First-principles data

We ran r²SCAN on HSE06 geometries on a Ba–W defect pair (BaHf–WHf) in monoclinic hafnium oxide (space group No. 14) (charge -1, spin 1/2, about C1 symmetry, nucleus: O with 1 W at 2.11 Å and 3 Hf at 2.17 to 2.36 Å, 2.11 Å from the atom with the most spin) and found that its C_Q(¹⁷O) is -1.59 MHz and its N↑ − N↓ in the atom's Voronoi cell is 0.058 electrons. When a C–Sr defect pair (CO–SrZr) in monoclinic zirconia (space group No. 14) (charge -1, spin 1/2, on the O site with 3 Zr at a mean 2.09 Å, about C1 symmetry, nucleus: O with 3 Zr at 2.07 to 2.10 Å, 2.76 Å from the atom with the most spin) is calculated with r²SCAN on HSE06 geometries (remark: the sign means little, as η is near 1), the C_Q(¹⁷O) is -0.76 MHz. We ran PBEsol on HSE06 geometries on an Al–W defect pair (AlZr–WHf) in HfZrO4 (HZO) (space group No. 7) (polar orthorhombic phase, Hf and Zr in alternate (001) planes, charge -3, spin 1, about C1 symmetry, nucleus: O with 1 Hf at 2.03 Å, 1 Zr at 2.08 Å and 1 W at 2.10 Å, 2.1 Å from the atom with the most spin) (remark: the sign means little, as η is near 1) and found that its C_Q(¹⁷O) is -2.41 MHz. We ran r²SCAN on HSE06 geometries on Mg replacing Al (MgAl) in theta-alumina (charge +1, spin 1, on the Al site with 6 O at a mean 1.93 Å, about Cs symmetry, nucleus: O with 2 Al at 1.83 to 1.97 Å and 1 Mg at 2.11 Å, with the most spin, mean of 2 alike) and found that its C_Q(¹⁷O) is -10.0 MHz and its N↑ − N↓ in the atom's Voronoi cell is 0.623 electrons.